ZrMoSi in Pnma, #62, (001)-oriented surface, 16.3 Å slab by MS-B86bl -> workfunction 3.92 eV
MnPt3 in P63/mmc, (0001) surface, 4.5 Å film by r2SCAN meta-GGA -> workfunction 5.10 eV
MoCo3 in Pmmn, #59, (100)-oriented surface, 8.0 Å slab by optPBE-vdW -> workfunction 5.15 eV
Mg2B in P-3m1, #164, (11-20)-oriented surface, 6.3 Å slab by r2SCAN meta-GGA -> workfunction 3.66 eV
Au4Ag3Sn2 in C2/m, #12, (100)-oriented surface, 17.5 Å slab by SG4 -> workfunction 4.26 eV
TaSn2Se6, two-dimensional crystal by r2SCAN+SOC -> workfunction 5.35 eV
CoCrP2 in P2_1/m, #11, (001)-oriented surface, 17.3 Å slab by HSE06 hybrid DFT (remark: doubtful: the cells may be in different spin or electronic states, so their differences needn't come from the stated change) -> workfunction 5.50 eV
Ta2AgF12 in P-1, sheet, 2 layers by HSE06+D3(BJ) -> workfunction 9.24 eV
RhPd4Ni4 in I4/mmm, (110) surface, 5.6 Å film by DFT (PBEsol) -> workfunction 5.00 eV
Pt3CuAl6 in P3m1, #156, (11-20)-oriented surface, 8.4 Å slab by r2SCAN meta-GGA -> workfunction 4.78 eV
ZrRh3Zn2 in P-3m1, #164, (10-10)-oriented surface, 7.5 Å slab by DFT (PBEsol) -> workfunction 4.08 eV
In3Se4 in R-3m, #166, two-dimensional crystal, 2-layer by rVV10 (remark: doubtful) -> workfunction 5.29 eV
Sc3Hf4Zr4 in Immm, #71, (001)-oriented surface, 17.4 Å slab by HSE06 hybrid DFT -> workfunction 3.36 eV
MnAl3, thin film exposing the (100) face, thickness: approx. 9 Å by HISS (remark: doubtful) -> workfunction 3.89 eV
ScZrTi2P2 in I4mm, #107, (100)-oriented surface, 7.3 Å slab by N12 -> workfunction 3.34 eV
HfRuNiSi2 in I-4m2, #119, (100)-oriented surface, 7.6 Å slab by DFT-LDA -> workfunction 4.81 eV